LaY5Mo2O12 [P1] was studied in WC (remark: doubtful: it includes the strain energy of another functional's geometry), where its ΔH_mix relative to Y3MoO6 (R-3) and La3MoO6 (R-3) equals 6.369 meV atom⁻¹.
La5YMo2O12 [P1] was studied in WC (remark: not the ground state; doubtful: it includes the strain energy of another functional's geometry), where its ΔH_mix relative to Y3MoO6 (R-3) and La3MoO6 (R-3) equals 5.873 meV atom⁻¹.